Calculated properties

* underdense amorphous InGaZnO4 of density 4.75 g/cm³, O atom (bonded to 3 In and 1 Ga; 3.12 Å from the defect) at an O vacancy (charge 0; the missing O was bonded to 1 In, 1 Ga and 1 Zn; nearest metals In at 1.6 Å, Ga at 1.7 Å, Zn at 1.8 Å, In at 3.7 Å and Zn at 4.0 Å): HSE06 on r2SCAN geometries (remark: such values missed their lab check; a learned potential made the glass) ¹⁷O quadrupole coupling C_Q (eQV_zz/h) -3.09 MHz